Computed values

Formula, Symmetry, System, Method, Remark, Result
alpha-Al2O3, R-3c, "C on Al's site next to La on Al's site, charge 0, spin 1/2, about C1 symmetry, nucleus: O with 1 C at 1.42 Å and 3 Al at 1.90 to 2.11 Å, 1.42 Å from the atom with the most spin", r2SCAN on HSE06 geometries, -, CQ(¹⁷O) -7.55 MHz; N↑ − N↓ in the atom's Voronoi cell 0.053 electrons
monoclinic HfO2, -, "C–Sc defect pair (C_{O}–Sc_{Hf}), charge +1, spin 1, on the O site with 3 Hf at a mean 2.08 Å, about C1 symmetry, nucleus: O with 3 Hf at 2.05 to 2.12 Å, 2.74 Å from the atom with the most spin", HSE06, "the ground state is unsure; the sign means little, as η is near 1", CQ(¹⁷O) 0.71 MHz; asymmetry of the EFG tensor 0.95
ordered Hf0.5Zr0.5O2, Pc, "C–C defect pair (C_{O}–C_{O}), polar orthorhombic phase, Hf and Zr in alternate (001) planes, charge -1, spin 1/2, on the O site with 2 Hf and 2 Zr at a mean 2.19 Å and the O site with 2 Hf and 2 Zr at a mean 2.19 Å, about C1 symmetry, nucleus: O with 2 Hf at 2.12 to 2.23 Å and 2 Zr at 2.17 to 2.24 Å, 2.85 Å from the atom with the most spin", r2SCAN on HSE06 geometries, this charge is never the stable one, CQ(¹⁷O) -1.32 MHz; N↑ − N↓ in the atom's Voronoi cell 0.011 electrons